Calculated properties

compound, symmetry, case, functional, remark, result
rhombohedral CsICl₆, R3̄m, "neutral Liᵢ, 32-atom host supercell", r²SCAN+rVV10, doubtful: the cell's symmetry or starting geometry may have kept it from a lower structure, total magnetic moment per cell 1 μ_B; largest atomic spin magnetic moment 0.157 μ_B
orthorhombic manganese telluride (MnTe₂), Cmcm, "neutral Mn_Te, 24-atom host supercell", hybrid DFT (HSE06), -, total magnetic moment per cell 4.083 μ_B; largest atomic spin magnetic moment 4.417 μ_B
triclinic ordered In₀.₅Ga₀.₅S₀.₂₅Se₀.₇₅, P1, "As_S (site 2 of 2), 1 in every 4 substituted", HSE06+D3(BJ), doubtful, total magnetic moment per cell 0.500 μ_B; largest atomic spin magnetic moment 0.146 μ_B
monoclinic cesium iron iodide (CsFeI₄), P2₁/c, "S_I (site 4 of 4), 1 in every 16 substituted", DFT (r2SCAN), not the ground state, total magnetic moment per cell 19 μ_B; largest atomic spin magnetic moment 3.774 μ_B
In3Al2PSb4, R3m, "Sn substituting for Sb (site 2 of 4), 1 in 16", vdW-DF2, "doubtful: the moment doesn't fit the electron count, so bands are partly filled on this k-mesh", total magnetic moment per cell 0.612 μ_B; largest atomic spin magnetic moment 0.098 μ_B
monoclinic ordered InP₀.₅As₀.₂₅Sb₀.₂₅, Pm, "neutral V_P (site 4 of 4), 32-atom host supercell", r²SCAN+D4, doubtful, total magnetic moment per cell 0.444 μ_B; largest atomic spin magnetic moment 0.046 μ_B
BiO2, P-1, "Pd substituting for Bi (6-fold site), 1 in 12", DFT (PBEsol), -, total magnetic moment per cell 1 μ_B; largest atomic spin magnetic moment 0.191 μ_B
monoclinic potassium chromium oxide (K₂Cr₂O₇), C2/c, "vanadium-for-Cr substitution, 1 in every 8 substituted", TASK, -, total magnetic moment per cell 1 μ_B; largest atomic spin magnetic moment 0.758 μ_B
trigonal Sc₂H₂ClBr₃, P3m1, "S_Br (site 3 of 3), 1 in every 12 substituted", optB88-vdW, "doubtful: the moment doesn't fit the electron count, so bands are partly filled on this k-mesh", total magnetic moment per cell 0.556 μ_B; largest atomic spin magnetic moment 0.195 μ_B
double perovskite Sr₂CoNbO₆, Fm3̄m, "neutral Liᵢ, 40-atom host supercell", DFT (PBEsol), doubtful, total magnetic moment per cell 0.022 μ_B; largest atomic spin magnetic moment 0.113 μ_B
monoclinic SrGe₂O₅, C2/c, "In_Ge (6-fold site), 1 in every 8 substituted", PBE0, -, total magnetic moment per cell 1 μ_B
orthorhombic CoAsO₄, Pnc2, "Zn_Co, 1 in every 4 substituted", optB88-vdW, -, total magnetic moment per cell 1 μ_B; largest atomic spin magnetic moment 0.262 μ_B
cubic ordered In₀.₁₂₅Ga₀.₇₅Al₀.₁₂₅N, F4̄3m, "neutral V_N (next to 3 Ga and 1 In), 32-atom host supercell", hybrid DFT (HSE06), doubtful, total magnetic moment per cell 0.500 μ_B; largest atomic spin magnetic moment 0.070 μ_B
La2Si2O7, P1, "Cl substituting for O (site 11 of 14), 1 in 28", DFT (PBEsol), -, total magnetic moment per cell 1 μ_B; largest atomic spin magnetic moment 0.155 μ_B
Zn2Cl3Br, Pmm2, "Sb substituting for Zn (next to 2 Br and 2 Cl), 1 in 8", rVV10, -, total magnetic moment per cell 1 μ_B; largest atomic spin magnetic moment 0.392 μ_B
monoclinic strontium cadmium phosphide (Sr₃Cd₂P₄), C2/m, "Si_P (8-fold site), 1 in every 16 substituted", DFT-LDA, doubtful, total magnetic moment per cell 0.001 μ_B; largest atomic spin magnetic moment 0.000 μ_B
orthorhombic molybdenum vanadium selenide (MoVSe₄), Pmma, "neutral v_Se (next to 1 Mo and 2 V), 24-atom host supercell", TM, doubtful, total magnetic moment per cell 1.464 μ_B
WMoS4, R3m, "Al substituting for Mo (site 2 of 2), 16.7% Al", HSE06+D3(BJ), doubtful, total magnetic moment per cell 0.000 μ_B; largest atomic spin magnetic moment 0.000 μ_B
rhombohedral ordered In₀.₈₇₅Al₀.₁₂₅As, R3m, "neutral V_As (site 7 of 8), 48-atom host supercell", DFT (PBEsol), "doubtful: the moment doesn't fit the electron count, so bands are partly filled on this k-mesh", total magnetic moment per cell 0.631 μ_B; largest atomic spin magnetic moment 0.059 μ_B
pyrite-type GeN2, Pa-3, "Ni substituting for N, 1 in 16", DFT (PBEsol), -, total magnetic moment per cell 1 μ_B; largest atomic spin magnetic moment 0.335 μ_B
Y6ScAlN8, P2/m, "neutral Y vacancy (site 1 of 4), 32-atom cell", DFT (r2SCAN), "doubtful: the moment doesn't fit the electron count, so bands are partly filled on this k-mesh", total magnetic moment per cell 1.908 μ_B; largest atomic spin magnetic moment 0.368 μ_B
tetragonal copper manganese telluride (Cu₄MnTe₄), I4̄2m, "Fe_Mn, 1 in every 4 substituted", hybrid DFT (HSE06), -, total magnetic moment per cell 13.95 μ_B; largest atomic spin magnetic moment 4.318 μ_B
Fr2PtTe2, Immm, "neutral Pt vacancy, 35-atom cell", DFT-LDA, "doubtful: the moment doesn't fit the electron count, so bands are partly filled on this k-mesh", total magnetic moment per cell 0.804 μ_B; largest atomic spin magnetic moment 0.081 μ_B
SrCa2As2, P-3m1, "Bi substituting for Ca, 1 in 12", optB88-vdW, "doubtful: the moment doesn't fit the electron count, so bands are partly filled on this k-mesh", total magnetic moment per cell 0.612 μ_B; largest atomic spin magnetic moment 0.122 μ_B